Relaxed structures from a DFT study of an N vacancy near the interface of Si3N4 on the polar faces of Al0.25Ga0.75N

They can include metastable forms and reference structures, such as a clean host or a free molecule. Learned potentials proposed many of the starting structures, and made any amorphous part.

A periodic cell (Al40Ga110H42N291Si100, charge -1), relaxed in HSE06:
583
Lattice="11.0371 11.4701 0 -11.9201 11.4701 0 -0.3003 -0.2072 23.7841" pbc="T T T"
H -4.182 10.313 0.022
H 7.33 10.32 0.027
N 0.085 6.826 0.318
N -1.276 1.222 0.486
N -1.726 12.693 0.475
N -0.4 18.112 0.536
N -2.291 4.428 0.644
N -2.747 15.889 0.68
N 0.725 3.568 0.828
N 2.153 8.954 0.82
N -0.911 9.742 0.795
N -7.179 11.086 0.775
N 4.324 11.094 0.771
N -4.935 13.458 0.808
N 6.578 13.469 0.825
N -8.102 14.201 0.842
N 3.402 14.197 0.833
N 0.313 15.006 0.836
N -5.833 16.503 0.77
N 5.664 16.505 0.773
N -1.356 21.165 0.84
N 3.1 5.804 0.944
N -3.184 7.373 0.888
N 5.247 8.045 0.924
N -6.231 8.051 0.923
N -3.613 18.849 0.925
N 1.68 20.387 0.856
N -4.008 10.425 1.009
N 7.484 10.427 1.017
N -10.299 11.916 0.991
N 1.205 11.913 0.954
N 2.666 17.288 0.969
Ga -1.345 7.903 1.225
Ga -3.182 13.977 1.247
Ga 1.799 7.087 1.268
Al -2.23 10.989 1.321
Al 9.26 10.993 1.337
Ga 8.332 14.016 1.26
Ga -1.778 19.34 1.34
Al 0.399 1.733 1.38
Ga -0.5 5.068 1.363
Al -10.642 10.21 1.438
Al 0.844 10.214 1.413
Ga -5.383 11.747 1.427
Ga 6.115 11.76 1.427
Ga -8.563 12.38 1.449
Ga 2.932 12.377 1.438
Al -0.035 13.162 1.358
Ga -6.245 14.666 1.403
Ga 5.262 14.673 1.407
Ga -0.968 16.351 1.396
Ga -4.091 17.049 1.447
Ga 1.351 18.531 1.378
Ga 2.535 4.111 1.474
Ga -3.606 5.569 1.458
Al 4.752 6.27 1.463
Ga -7.573 9.337 1.504
Ga 3.913 9.348 1.501
Ga 2.145 15.573 1.459
Al 4.335 17.743 1.459
Ga -4.478 8.629 1.553
Ga 6.99 8.638 1.552
N -1.389 7.874 3.211
N -2.248 10.941 3.235
N 0.358 1.79 3.309
N -2.663 2.544 3.282
N 1.721 7.121 3.313
N 0.863 10.088 3.316
N 9.232 10.947 3.255
N -0.085 13.233 3.273
N -3.13 13.987 3.255
N -0.96 16.32 3.309
N -1.82 19.313 3.3
N 0.421 21.547 3.342
N 2.55 4.054 3.426
N -3.624 5.534 3.386
N -6.643 6.327 3.379
N 4.804 6.324 3.385
Ga -0.098 6.406 3.401
N -7.574 9.319 3.43
N 3.891 9.321 3.423
N -5.391 11.671 3.375
N 6.09 11.676 3.375
N -8.426 12.428 3.397
N 3.057 12.429 3.384
N -6.265 14.791 3.362
N 5.228 14.794 3.368
N 2.136 15.526 3.406
N -4.104 17.017 3.371
N 1.292 18.583 3.374
N -4.514 8.603 3.46
N 6.943 8.612 3.459
Al 2.994 5.837 3.917
Ga -0.922 9.624 3.922
Ga -10.237 11.922 3.929
Ga 1.246 11.919 3.912
Ga -1.821 12.708 3.943
Ga -4.924 13.481 3.929
Ga 6.568 13.486 3.938
Al 2.607 17.299 3.921
Ga -1.372 21.119 3.942
Ga -1.375 1.254 3.975
Ga -3.104 7.333 3.982
Al -6.246 8.075 4.021
Al 5.203 8.075 4.015
Al 2.112 8.84 3.978
Ga -4.015 10.428 3.97
Ga 7.453 10.435 3.979
Ga -7.131 11.143 4.043
Ga 4.344 11.141 4.036
Ga -8.025 14.232 4
Ga 3.468 14.227 3.993
Ga 0.362 14.993 3.965
Ga -2.722 15.756 3.952
Al -5.847 16.525 3.979
Al 5.663 16.528 3.985
Ga -0.474 18.078 3.995
Ga -3.594 18.81 3.982
Al 1.704 20.322 4.004
Ga 0.826 3.505 4.138
Ga -2.284 4.283 4.107
N -0.483 4.904 4.448
N 2.555 17.304 5.849
N 2.925 5.843 5.858
N -3.069 7.325 5.92
N -6.26 8.117 5.901
N 5.179 8.114 5.896
N -9.299 8.827 5.904
N 2.161 8.857 5.885
N -0.935 9.636 5.872
N -4.047 10.441 5.921
N 7.414 10.433 5.932
N -10.211 11.875 5.905
N 1.253 11.933 5.887
N -1.821 12.686 5.896
N 9.65 12.664 5.931
N -4.926 13.417 5.902
N 6.508 13.383 5.911
N -8.009 14.207 5.943
N 3.449 14.214 5.935
N 0.33 15.01 5.92
N -2.676 15.764 5.903
N -5.835 16.508 5.866
N 5.646 16.508 5.87
N -0.474 18.018 5.945
N -3.591 18.817 5.918
N -1.382 21.098 5.894
N -7.102 11.117 5.993
N 4.355 11.113 5.988
N 0.864 3.384 6.087
N -2.393 4.186 6.057
Al -0.554 4.632 6.361
Ga -3.633 5.555 6.542
Ga 4.735 6.312 6.513
Al 1.67 7.136 6.51
Ga -1.173 7.759 6.498
Ga -4.449 8.616 6.498
Ga 6.964 8.624 6.508
Al -7.566 9.349 6.526
Al 3.884 9.354 6.52
Ga 0.822 10.147 6.534
Ga -2.254 10.886 6.536
Al -5.362 11.667 6.532
Al 6.086 11.653 6.541
Ga -3.154 13.955 6.512
Ga -6.245 14.713 6.538
Ga 5.225 14.719 6.539
Ga 2.126 15.514 6.522
Al -0.942 16.263 6.524
Ga -4.061 17.017 6.498
Ga 4.328 17.784 6.518
Al 1.282 18.548 6.493
Ga -1.812 19.325 6.538
Ga 0.397 1.634 6.632
Ga 2.59 4.025 6.579
Ga -10.636 10.107 6.558
Ga 9.205 10.884 6.557
Ga -8.463 12.419 6.571
Ga 3.008 12.428 6.563
Ga -0.058 13.201 6.553
Ga 8.263 13.878 6.583
N -0.491 4.774 8.337
N 1.726 7.086 8.393
N -4.527 8.616 8.445
N -7.553 9.315 8.418
N 3.915 9.315 8.413
N -5.379 11.675 8.438
N 6.086 11.664 8.447
N -0.932 16.249 8.421
N -4.099 17.01 8.435
N 1.282 18.55 8.385
N 2.63 3.998 8.526
N -3.669 5.555 8.472
N -6.658 6.304 8.481
N 4.819 6.303 8.473
N -1.369 7.906 8.481
N 6.938 8.609 8.453
N -10.63 10.166 8.534
N 0.846 10.187 8.513
N -2.264 10.906 8.491
N 9.205 10.883 8.51
N -8.497 12.455 8.537
N 2.98 12.461 8.528
N -0.025 13.164 8.526
N 8.303 13.922 8.516
N -3.161 13.962 8.456
N -6.286 14.739 8.498
N 5.187 14.741 8.501
N 2.167 15.468 8.485
N -1.818 19.362 8.48
N 0.41 1.65 8.591
Ga -2.278 4.294 8.991
Ga -0.055 6.574 8.994
Ga -3.151 7.357 9.009
Al -6.248 8.077 9.025
Al 5.214 8.075 9.027
Ga -2.725 15.769 9.028
Ga -0.481 18.059 9.028
Ga -3.612 18.815 9.017
Ga -1.399 1.198 9.147
Ga 0.832 3.503 9.095
Al -5.379 5.022 9.065
Ga 3.018 5.808 9.102
Ga -9.319 8.838 9.114
Ga 2.144 8.851 9.109
Ga -4.045 10.395 9.078
Ga 7.419 10.389 9.093
Ga -7.163 11.12 9.066
Ga 4.301 11.118 9.067
Ga -1.831 12.693 9.104
Ga 6.521 13.447 9.117
Ga -4.935 13.456 9.093
Al -8.017 14.21 9.121
Al 3.453 14.218 9.105
Ga 0.4 14.976 9.129
Al -5.82 16.491 9.05
Ga 2.579 17.273 9.094
Ga -0.919 9.675 9.176
Al -10.195 11.895 9.196
Al 1.273 11.915 9.163
Ga -1.36 21.142 9.199
N -2.28 4.298 10.933
N -0.019 6.621 10.932
N -3.137 7.373 10.923
N -6.266 8.073 10.915
N 5.207 8.073 10.915
N -5.795 16.461 10.946
N -3.58 18.839 10.926
N -5.358 4.986 10.957
N 2.965 5.835 11.046
N -4.046 10.4 11.045
N -7.209 11.033 11.008
N 4.26 11.034 11.009
N -8.012 14.217 11.017
N 3.455 14.225 11.007
N -2.727 15.775 10.953
N 2.521 17.301 11.042
N -0.46 18.1 10.953
N -1.413 1.272 11.083
N 0.818 3.485 11.112
N -9.299 8.792 11.083
N 2.172 8.798 11.075
N 7.426 10.398 11.058
N -10.223 11.902 11.115
N 1.242 11.914 11.088
N -1.852 12.756 11.05
N -4.879 13.44 11.065
N 6.584 13.435 11.083
N 0.376 14.959 11.128
N -0.92 9.746 11.205
N -1.363 21.209 11.219
Ga -0.512 4.85 11.511
Ga -0.954 16.325 11.527
Al 0.357 1.7 11.644
Al -2.695 2.569 11.57
Ga -3.612 5.607 11.563
Ga -6.697 6.262 11.56
Ga 4.779 6.262 11.559
Ga -1.379 7.886 11.583
Ga -4.494 8.584 11.559
Ga 6.978 8.582 11.564
Al -7.55 9.251 11.6
Al 3.92 9.252 11.598
Ga -5.45 11.625 11.591
Ga 6.017 11.623 11.601
Al -0.09 13.17 11.643
Al -3.133 14.039 11.577
Ga -6.248 14.689 11.632
Ga 5.22 14.689 11.638
Ga -4.063 17.079 11.581
Ga -1.825 19.356 11.604
Al 1.66 7.061 11.665
Ga -2.344 11.014 11.745
Ga -8.436 12.421 11.718
Ga 3.029 12.426 11.706
Al 1.227 18.53 11.679
Ga 2.599 4.046 11.772
Ga 9.127 11.009 11.77
Ga 2.16 15.518 11.783
Ga -10.536 10.101 11.875
Ga 0.936 10.109 11.858
H 0.255 1.52 13.226
H -0.206 12.98 13.224
H -8.185 12.584 13.303
H 3.264 12.584 13.288
N -2.54 2.941 13.377
N -0.686 5.193 13.44
N -4.508 8.271 13.448
N -5.823 11.487 13.423
N 5.648 11.487 13.434
N -2.978 14.413 13.383
N -3.405 5.762 13.485
N -6.476 6.099 13.459
N 5.01 6.098 13.455
N 1.383 7.156 13.538
N -1.497 7.808 13.48
N 6.974 8.269 13.451
N 4.052 8.681 13.549
N -1.127 16.664 13.455
N -3.847 17.232 13.496
N -1.937 19.275 13.498
N -7.427 8.681 13.555
N 0.944 18.619 13.552
N 2.95 4.272 13.65
N -6.347 14.605 13.732
N 5.124 14.605 13.741
N 2.502 15.747 13.662
N -9.91 9.824 13.82
N 1.571 9.834 13.806
N -2.901 11.475 13.808
N 8.576 11.467 13.813
H -0.02 4.531 13.864
Si -2.329 4.561 13.918
H -7.221 9.614 13.943
H 4.259 9.615 13.937
H 6.095 14.861 13.949
Si -2.77 16.031 13.929
H -0.462 16 13.879
Si -3.09 7.404 13.994
Si -5.996 7.609 14.041
Si 5.483 7.608 14.039
H -5.378 14.858 13.951
Si -3.532 18.873 14.008
Si -0.225 6.836 14.096
Si -0.663 18.305 14.117
Si -7.372 16.116 14.21
Si 4.102 16.12 14.219
H 0.452 2.649 14.29
Si 2.374 8.346 14.304
H 0.006 14.124 14.309
Si 1.936 19.811 14.316
H -2.161 10.983 14.358
H 9.313 10.978 14.37
Si -6.316 12.818 14.447
Si -4.524 11.194 14.488
Si 6.954 11.194 14.492
Si 5.168 12.823 14.458
Si -3.081 13.194 14.566
Si 8.4 13.195 14.562
N 0.556 3.387 14.998
N 0.11 14.862 15.014
Si 2.174 3.903 15.115
Si -10.582 10.601 15.114
Si 0.899 10.614 15.098
N -4.661 12.86 15.147
Si 1.729 15.379 15.129
N 6.822 12.86 15.15
N -10.392 12.272 15.38
N 1.089 12.285 15.374
N -0.803 10.664 15.52
N -1.247 22.123 15.533
N -2.276 4.313 15.586
N -2.72 15.788 15.597
N 5.686 7.658 15.75
N -3.022 7.856 15.702
N -8.552 14.212 15.701
N 2.925 14.221 15.712
N -3.463 19.324 15.715
N -1.377 1.837 15.759
N -0.397 6.787 15.844
N -5.796 7.659 15.752
N -4.894 10.184 15.787
N 6.589 10.183 15.791
N -7.261 11.945 15.767
N 4.219 11.953 15.774
N -1.822 13.313 15.766
N -7.221 16.306 15.941
N -0.835 18.261 15.869
Si -0.862 3.458 16.011
N -8.675 8.048 16.008
N 2.804 8.055 15.996
Si -1.308 14.933 16.028
N 4.253 16.313 15.95
Si -0.095 0.811 16.133
Si -0.535 12.288 16.129
Si -8.894 12.652 16.14
Si 2.583 12.659 16.146
H -2.433 5.106 16.192
N 1.945 5.255 16.237
H -2.885 16.581 16.202
Si -4.448 8.594 16.284
Si 7.03 8.593 16.29
N 1.498 16.729 16.256
Si -1.676 7.585 16.731
Si -7.11 7.936 16.746
Si 4.368 7.936 16.738
N 1.283 10.035 16.733
N -10.2 10.021 16.752
Si -6.213 10.872 16.775
Si 5.271 10.875 16.776
Si -7.39 14.818 16.834
Si 4.087 14.824 16.845
Si -2.12 19.056 16.75
H -5.51 13.53 16.927
H 5.968 13.536 16.923
Si 3.435 5.397 17.047
Si 0.484 5.752 16.979
Si 0.043 17.226 17.009
Si -0.367 10.208 17.137
Si 2.991 16.873 17.058
Si -0.812 21.675 17.153
N -0.412 4.217 17.449
Si -8.973 9.165 17.449
Si 2.511 9.178 17.426
N -7.242 9.582 17.376
N 4.243 9.584 17.364
N -0.858 15.692 17.469
N -6.235 13.838 17.578
N 5.243 13.84 17.578
H -4.661 6.052 17.67
H -5.111 17.529 17.701
N -1.186 8.925 17.767
N -9.325 12.827 17.786
N 2.146 12.836 17.79
N -1.628 20.391 17.79
N -0.146 0.321 17.859
N -2.074 6.437 17.928
N 4.053 6.708 17.939
N -0.586 11.792 17.852
N -2.522 17.908 17.947
N -4.405 8.781 17.999
N 7.079 8.777 18.006
N -5.089 11.602 18.031
N 6.4 11.601 18.031
N 3.605 18.183 17.953
N 3.492 4.009 18.05
N 3.048 15.485 18.062
H -9.89 12.095 18.187
H 1.584 12.103 18.192
N 0.604 6.761 18.392
N 0.158 18.227 18.44
H -3.185 13.625 18.546
H 8.297 13.625 18.54
Si -3.547 6.002 18.633
Si -4.121 10.373 18.726
Si 7.366 10.371 18.729
Si -3.991 17.471 18.656
Si -9.243 14.203 18.791
Si 2.23 14.21 18.8
Si -1.417 3.905 18.89
Si -1.86 15.371 18.908
N -1.824 2.222 18.97
Si -6.03 12.762 19.011
Si 5.46 12.763 19.008
N -2.268 13.69 18.976
N -3.124 4.44 19.189
Si -0.9 6.534 19.209
N -9.373 8.854 19.187
N 2.119 8.863 19.154
N -3.565 15.909 19.205
Si -1.354 17.994 19.23
Si -1.113 0.698 19.277
N -2.509 10.687 19.34
Si -1.556 12.164 19.271
N 8.974 10.685 19.352
Si -1.381 9.31 19.466
Si -1.816 20.778 19.49
Si -4.987 8.137 19.56
Si 6.5 8.135 19.568
Si 4.274 6.284 19.659
Si 1.617 7.272 19.721
Si 3.828 17.759 19.673
N 1.306 3.034 19.815
N -6.947 11.414 19.815
N 4.537 11.418 19.808
N 0.856 14.511 19.827
Si 1.157 18.746 19.789
N -0.533 4.994 19.899
N -0.989 16.46 19.933
N -8.095 13.769 19.97
N 3.371 13.776 19.984
N -6.497 16.383 20.025
N 4.973 16.387 20.021
N 2.567 5.862 20.082
N -3.995 6.866 20.078
N -1.602 7.791 20.143
N -6.591 7.939 20.119
N 4.893 7.934 20.111
N 2.116 17.341 20.127
N -4.424 18.341 20.103
N -4.847 9.765 20.165
N 6.64 9.764 20.169
N -5.522 13.963 20.227
N 5.954 13.969 20.218
N -2.027 19.255 20.172
Si -4.378 4.073 20.287
Si -4.817 15.533 20.299
Si 1.134 4.667 20.444
N -0.027 9.904 20.405
Si -9.763 10.076 20.425
Si 1.721 10.07 20.404
N -9.785 11.802 20.363
N 1.696 11.799 20.358
N -0.471 21.371 20.437
Si 0.683 16.139 20.47
Si 4.782 9.751 20.648
Si -7.026 14.846 20.616
Si 4.453 14.849 20.614
Si -6.7 9.753 20.654
Si -8.152 12.213 20.66
Si 3.329 12.211 20.655
Si 1.126 1.616 20.91
H -0.383 10.711 20.93
Si 0.686 13.079 20.908
H -0.827 22.188 20.948
N -0.489 0.942 20.998
N -0.932 12.413 20.998
H 0.172 8.24 21.247
Si -2.799 7.374 21.297
N 0.704 7.371 21.271
Si -3.231 18.853 21.323
N 0.251 18.842 21.401
H -0.294 19.702 21.351
N -8.343 9.901 21.521
N 3.141 9.9 21.508
Si -4.221 10.095 21.764
Si 7.261 10.102 21.769
N -4.139 4.334 22.021
N -3.545 11.75 22.022
N 7.937 11.753 22.031
N -4.576 15.802 22.037
N 0.773 4.85 22.144
N -1.944 6.023 22.142
N -3.292 8.74 22.157
N 8.196 8.75 22.177
N 5.53 10.157 22.25
N 0.33 16.309 22.183
N -2.378 17.508 22.215
N -5.952 10.162 22.253
H -4.35 12.294 22.348
N -7.862 12.424 22.338
N 3.626 12.419 22.332
N -7.416 15.12 22.27
N 4.071 15.122 22.271
Si -1.663 1.271 22.386
N 1.662 2.32 22.395
N -1.371 3.044 22.362
H -6.02 6.142 22.401
H 5.461 6.144 22.396
Si -0.165 6.285 22.389
H 7.136 12.298 22.364
Si -2.11 12.734 22.38
N 1.227 13.779 22.395
N -1.812 14.515 22.381
Si -0.611 17.718 22.497
Si -2.521 4.416 22.668
Si -2.965 15.883 22.692
Si -7.431 10.841 22.809
Si 4.056 10.839 22.805
Si -6.163 16.225 22.8
Si 5.33 16.225 22.802
Si 0.358 3.385 22.891
Si -8.512 13.897 22.905
Si 2.985 13.893 22.898
Si -0.073 14.829 22.897
H 1.922 8.768 23.585
H -1.231 9.543 23.557
H 1.45 20.17 23.621
H -1.704 20.945 23.602
H -3.586 7.297 23.663
H -6.499 7.895 23.689
H 4.977 7.884 23.689
H -3.967 18.803 23.7
